Simulation summary

crystal  space group  method  result
K₃Se₂S  No. 189  r2SCAN+rVV10  average QTAIM charge of K 0.80 e; average QTAIM charge of Se -0.80 e; average QTAIM charge of S -0.81 e
CaTe₂O₅  No. 60  r2SCAN meta-GGA  average QTAIM atomic volume of Ca 12.0 Å^3; average QTAIM atomic volume of Te 19.9 Å^3; average QTAIM atomic volume of O 17.6 Å^3
Ca₃In₂As₄  No. 15  r2SCAN+rVV10  hole effective mass along a direction 22° from [101] 0.15 m_0; hole effective mass along a direction 12° from [10−1] 0.50 m_0; hole mass along the b-axis 0.51 m_0
SrHgNpBr₆  No. 149  r2SCAN+rVV10  VBM offset between the two spin channels 0.10 eV; conduction band edge splitting ΔEc between spin channels 0.71 eV
RhAuZn₂  No. 123  r2SCAN meta-GGA  450 nm reflectance 50 %; 550 nm reflectance 48 %; 633 nm reflectance 50 %; 650 nm reflectance 51 %
Ni₂RhCu₅  No. 55  r2SCAN meta-GGA  optical absorption per unit volume of a small spherical particle in water between 400 and 700 nm 16 μm²/μm³; optical absorption per unit volume of a small spherical particle in water between 700 and 1350 nm 3.5 μm²/μm³
Ta₄Fe₇Ge₆  No. 229  r2SCAN meta-GGA  maximum sphere-projected spin moment 2.19 Bohr magnetons
RbMg4Mn6O15  Im-3m  r2SCAN+U  modulus of rigidity 81.7 GPa; Young's modulus 202 GPa; Poisson's ratio (μ) 0.24; density 4.39 g/cm³; bulk modulus −V(∂P/∂V) 127 GPa; universal anisotropy index (5G_V/GR + KV/KR − 6) 0.08